Ga$_2$SeS, ultrathin sheet
functional: GGA-PBE
mixing enthalpy ΔH$_{mix}$ with respect to GaSe and GaS in the same 2D structure: 3.757 meV per atom